Calculated properties

ZrSiO4 (I41/amd), Mo in an interstitial position (Mo(i)) by r2SCAN meta-GGA → distance from the Mo atom to its nearest neighbour, O (charge -2) 2.14 Å